Computed values

r2SCAN run on Pr3Nb2N6 (I4/mmm) (remark: 4f moments left out) finished: total magnetic moment per atom = 0.00 μ_B/atom
Boltzmann equation in r2SCAN run on Cu2Ga2SeS3 (C2) finished: wave-like tunneling fraction of the lattice thermal conductivity at room temperature from the Boltzmann transport equation with r2SCAN = 1.00 %, κL,max/κL,min at room temperature (r2SCAN, BTE) = 1.16, minimum principal component of κph(300 K) from the BTE at the r²SCAN level = 8.37 W/mK, mean relative phonon linewidth at room temperature (BTE, r2SCAN) = 2.50 %, isotropic average of the lattice thermal conductivity at room temperature at the r2SCAN level = 9.08 W/mK
r2SCAN run on BeCdSe2 (#33) finished: lowest principal piezoelectric d coefficient (E ∥ polar axis) = -1.4 pC/N, max. thickness-shear k² = 0.6 %, maximum effective transverse piezoelectric coefficient e31,f = 0.17 C/m2, largest ratio of the squared effective piezoelectric coefficient e31,f to the absolute permittivity = 0.3 GPa
r2SCAN run on NiAs-type SnIr (#194) finished: formation enthalpy = -0.25 eV/atom